Q: What does r2SCAN+SOC give for a Cd dopant on a Ga site in Zr5Co2Ga [I4/mcm, #140] (site fraction 1/4)?
A: The substitution energy is 1.38 eV.

Task: estimate the SevenNet-0 (machine-learned potential) result for a Pd dopant on a Ta site in cubic TaC (site fraction 1/16).
Answer: substitution energy 3.51 eV

Q: What does HSE06 give for a Pb dopant on a Ta site (next to 5 As, 3 P and 3 Ta) in Ta3MoAs4P4 [Cm, #8] (site fraction 1/9)?
A: The substitution energy is 5.35 eV.

Q: What does PET-OMAD-S (machine-learned potential) give for a Zn dopant on an Al site (site 5 of 5) in Al5P4Sb [Cm, #8] (site fraction 1/25)?
A: The substitution energy is 0.50 eV.

Task: estimate the r2SCAN result for a Si dopant on a P site (next to 2 Ga and 2 In) in In2GaAlP4 [Amm2, #38] (site fraction 1/24).
Answer: substitution energy 2.02 eV

Q: What does BEEF-vdW give for an Ag dopant on a Ta site in Ba4Ta2O9 [P6_3/m, #176] (site fraction 1/4)?
A: The substitution energy is 12.29 eV.

Task: estimate the r2SCAN+SOC result for a Si dopant on a C site (next to 6 Ti) in Zr2WTi2C5 [R-3m, #166] (site fraction 1/20) (remark: doubtful: it includes the strain energy of another functional's geometry).
Answer: substitution energy 2.86 eV

Task: estimate the LDA result for Sb substituting for P (site 1 of 2) in Al3PAs2 [Pm] (1 in 8) (remark: doubtful: it includes the strain energy of another functional's geometry).
Answer: substitution energy 1.11 eV

Q: What does r2SCAN give for a Ge dopant on a Sb site in Sc3Hf2Sb3 [P6_3/mcm, #193] (site fraction 1/12)?
A: The substitution energy is 0.12 eV.

Task: estimate the r2SCAN+D4 result for a Li dopant on a Zn site (site 2 of 3) in CdZnSSe [Pmm2, #25] (site fraction 1/6).
Answer: substitution energy 0.47 eV

Task: estimate the mBEEF result for a Pt dopant on a Rh site (site 2 of 2) in NbRh [P2/m, #10] (site fraction 1/12) (remark: doubtful: it includes the strain energy of another functional's geometry).
Answer: substitution energy -0.66 eV

Task: estimate the MACE-MPA-0 (machine-learned potential) result for Bi substituting for Sn in Au7Ag3Sn2 [P2/m] (1 in 4) (remark: doubtful).
Answer: substitution energy 0.37 eV